Computed values

Q: What does PBE0-D3(BJ)/SMD//B3LYP-D4 give for the aqueous cleavage of the As-O bond of As(OH)2-OAs(OH)2 (a cluster model of the native oxide of a III-V compound of As) by HCl (3 further explicit waters, etchant at 1 mol/L, its parts already together, direct path with no adduct) (remark: this method missed its lab check)?
A: The ΔG‡(25 °C, largest rise from reactants or any earlier minimum) is 44.9 kJ/mol and the log10 of the Eyring rate constant per bond (s⁻¹) at 25 °C and 1 M preassociated etchant is 4.9.

Q: What does optB88-vdW//rev-vdW-DF2 give for the reaction Ru(EtCp)2* → Ru(EtCp)* + (EtCp)* on Ru(10-15) (remark: this method puts whole depositions too far uphill)?
A: The reaction energy with each species adsorbed separately is -2.44 eV.

Task: estimate the CCSD(T)//ωB97X-D3(BJ) result for the gas-phase dissociative electron attachment e⁻ + TiF2 → TiF⁻ + F (remark: not checked against measurements).
Answer: thermochemical threshold at 0 K 5.50 eV

Task: estimate the TASK result for Al3Ni5 [Cmmm, No. 65] (with the a axis shorter than b) (remark: not checked against measurements).
Answer: Sharvin conductance per unit area through the (111) plane 0.620 ×10¹⁵ S/m² and orientation-averaged ballistic conductance per unit area 0.596 ×10¹⁵ S/m²

Task: estimate the HSE06 on r2SCAN+rVV10 geometries result for a free-standing (011) film of 8 cation layers cut from polar orthorhombic (Pca21) ZrO2 (polar axis c, in-plane lattice relaxed, with areas as cut, with 1 × (OH⁻ added on the positive face and H⁺ added on the negative face) per 38 Å² cell) (remark: this method missed its lab check; sensitive to the arrangement of H; the k-mesh can miss a band edge).
Answer: bulk-referenced ionization potential of the positively polarized surface 7.97 eV and bulk-based ionization potential (IP) of the negative polar face 6.97 eV

Task: estimate the r2SCAN ΔSCF on r2SCAN+rVV10 geometries result for an O atom (bonded to P, and to Hf of the surface) of intact adsorbed BuPO3H2 on OH-terminated m-HfO2(-111) (terminal OH: 2.3 nm⁻², bridging OH: 2.3 nm⁻²) (coverage 0.76 per nm²) (remark: not checked against measurements; at best metastable, as a reacted form is lower).
Answer: core-level O 1s binding-energy shift (relative to O bonded to P in gaseous BuPO3H2) -0.29 eV, initial-state part of the O 1s shift (relative to O bonded to P in gaseous BuPO3H2) 1.16 eV and final-state (screening) part of the O 1s shift (relative to O bonded to P in gaseous BuPO3H2) -1.45 eV

Task: estimate the r2SCAN on r2SCAN+rVV10 geometries result for a surface Mo atom (bonded to 10 Mo, and to O of the adsorbate; 0.1 Å above the adsorbate-free surface's top heavy atom; one of 3 alike) beside reacted RuO4 (split into ORu (on Mo) and 3 × O (on Mo)) on pristine Mo(110) (coverage 0.89 per nm²) (remark: other products may be lower).
Answer: atoms-in-molecules (AIM) charge on Mo in the ground state 0.28 e, Bader charge on core-ionised Mo, counting the hole's positive charge -0.14 e and initial-state ΔBE(Mo 3d5/2) range across like atoms (max − min) 0.13 eV

Task: estimate the ωB97X-D3(BJ) result for gaseous W(CO)2(NO)⁺ (singlet, cation of: dicarbonyl(nitrosyl)tungsten).
Answer: zero-point energy EZP 0.698 eV, harmonic wavenumber of the lowest-frequency vibration 92 cm⁻¹ and highest harmonic frequency ω_max 2223 cm⁻¹

Task: estimate the r2SCAN meta-GGA result for Si diffusion via vacancies in copper dialuminide [I4/mcm, No. 140] (on Al's site, paired with a vacancy of Al).
Answer: μ(Si) at the transition state 0.0 Bohr magnetons, defect relaxation volume in the saddle-point configuration 2.6 Å3, d_min(Si-Cu) at the TS 2.40 Å and d_min(Si-Al) at the TS 2.61 Å

Task: estimate the transition-state theory on rev-vdW-DF2//r2SCAN+rVV10 result for bis(cyclopentadienyl)dihydridomolybdenum adsorbed on TiN(111) covered by a complete O layer continuing the N sublattice, with H on one third of the O atoms (0.93 nm² cell, gas at 10 Pa) (remark: not checked against measurements).
Answer: log10 of the equilibrium fractional coverage of the molecular (non-dissociated) precursor state at 250 °C, ignoring its reactions -5.1

Q: What does DFT-LDA give for polar orthorhombic (Pca21) HfO2 with Gd on 6.25% of the cation sites and compensating vacancies on 1.56% of the O sites (stress-free, one quasi-random Hf30Gd2O63 cell, uniform polarization reversal through the tetragonal structure) (remark: not checked against measurements; the tetragonal structure is distorted)?
A: The transition-state energy for polarization switching, relative to the initial polar state is 62.2 meV per formula unit, the energy of the switched state referenced to the as-built state, dopants staying on the same sites is 21.3 meV per formula unit and the switched charge density along c divided by two (Ps) is 51.6 μC cm⁻².

Task: estimate the r2SCAN with HSE06 band edges result for a C substitutional on Al (C_{Al}) in magnesium aluminium oxide spinel (remark: this method missed its lab check on levels).
Answer: no-phonon line energy for hole trapping by the defect in charge state 0 4.02 eV, Franck–Condon shift for hole capture at charge 0 1.97 eV, ⟨ħω⟩ (h⁺ capture, initial q = 0) 74 meV, lower limit on the Huang–Rhys factor for hole capture by a center of charge 0 26.7, classical barrier for nonradiative hole capture in charge state 0 0.53 eV and luminescence band width at 300 K for capture of a hole by the defect with charge 0 0.95 eV